Simulation summary

1. LaGd3Pt4Bi4 (space group P-43m, #215): SevenNet-0+D3(BJ) (machine-learned potential) mean atomic volume 25.5 Å³ per atom
2. T2-MgAl2C2 (space group P-3m1), neutral Al vacancy, 30-atom cell: HSE (remark: doubtful: the moment doesn't fit the electron count, so bands are partly filled on this k-mesh) calculated max. energy gap near EF 2.127 eV, calculated energy of the lowest unoccupied state relative to the highest occupied state 0.000 eV, net μ_spin per cell 1.5 Bohr magnetons, maximum local spin moment 0.223 Bohr magnetons
3. TiClF (space group P6_3/mmc, #194): GGA-PBEsol net magnetic moment μ 0.29 μ_B/atom
4. ScInAlN3 (space group P-3m1): r²SCAN a-axis lattice constant 3.126 angstrom, length of lattice vector c 15.27 angstrom
5. indium monosulfide (InS) (space group P6_3/mmc, #194), atomically thin sheet, 2 layers: PBE+D3(BJ) E_vac − E_CBM 4.69 eV
6. GeSi2N4 (space group P2_1/m, #11), (010) slab, 7.4 Å film: LDA ionisation energy 5.94 eV
7. InGa4Sb5 (space group R3m, #160), (11-20) slab, 6.6 Å film: RPBE E_vac − E_CBM 4.27 eV
8. NiCoO2 (space group R-3m, #166), Cu dopant on a Co site, 1 in 7: TPSS DOS within ~0.4 eV of EF 0.569 states/eV per atom, spin polarization near the Fermi level -12.57 %, net μ_spin per cell 2.071 Bohr magnetons, maximum local spin moment 0.688 Bohr magnetons